Computed values

Sn2GeSi2 [P1] by SCAN → computed largest energy gap near the Fermi level 0.418 eV, computed energy separation between the highest filled and lowest empty states 0.418 eV
Sr2LaFe3O9 [P-3m1] by LDA+U → magnetic moment per atom 0.87 μB per atom